Simulation summary

Task: estimate the r2SCAN+rVV10 result for the reaction C2H4(g) → C2H4* (addition to dangling bonds; one C atom bonds to each site) at two neighbouring rebonded atoms at a step's foot (bare Si and bare Si) on 2×1-reconstructed Si(001) with rebonded SB steps, otherwise H-terminated (cell cross-section 4.73 nm² parallel to the surface) (remark: not checked against measurements).
Answer: reaction energy (from the separated reactants to the product) -2.64 eV

Task: estimate the PBE0-D3(BJ)//ωB97X-D3(BJ) result for Br atom elimination from MoClBr upon gas-phase electron capture to leave the MoCl⁻ anion (remark: not checked against measurements; a ground state's spin is unsure).
Answer: thermochemical threshold energy at 0 K 2.18 eV